First-principles data

1. MgCoB in P4/nmm, #129: MACE-MPA-0 (machine-learned potential) lowest zone-center optical phonon frequency (negative if imaginary) 165.8 cm^-1
2. Cs4RbCuSb2 in R-3m: PBEsol lowest zone-center optical phonon frequency (negative if imaginary) 28.86 cm^-1
3. In2SeS in P2/m: PBEsol lowest zone-center optical phonon frequency (negative if imaginary) 37.67 cm^-1
4. ZrSn3S7Se in Pm, #6: LDA lowest zone-center optical phonon frequency (negative if imaginary) 37.89 cm^-1
5. SrPd2Sb in Pnma, #62: PBEsol lowest zone-center optical phonon frequency (negative if imaginary) -44.68 cm^-1
6. TiCo2NiSi2 in P21/m: PBEsol lowest zone-center optical phonon frequency (negative if imaginary) 116.3 cm^-1
7. Y4AlSe2 in Cmcm, #63: MACE-MPA-0 (machine-learned potential) lowest zone-center optical phonon frequency (negative if imaginary) -45.75 cm^-1
8. MgPtAs in F-43m: PET-OMat-S (machine-learned potential) lowest zone-center optical phonon frequency (negative if imaginary) 96.59 cm^-1
9. Hf5CoZn4 in P4/mmm, #123: SevenNet-l3i5 (machine-learned potential) (remark: doubtful: it relaxed to a cell whose proportions differ from the given one's by over 8%) lowest zone-center optical phonon frequency (negative if imaginary) 26.12 cm^-1
10. BiIn3Te6 in P2_1/m, #11: rVV10 lowest zone-center optical phonon frequency (negative if imaginary) 17.04 cm^-1
11. Au2In in I4/mcm, #140: PBEsol lowest zone-center optical phonon frequency (negative if imaginary) 32.60 cm^-1
12. Nb4AuAlC2 in P-6m2, #187: PET-OMat-S (machine-learned potential) lowest zone-center optical phonon frequency (negative if imaginary) 65.00 cm^-1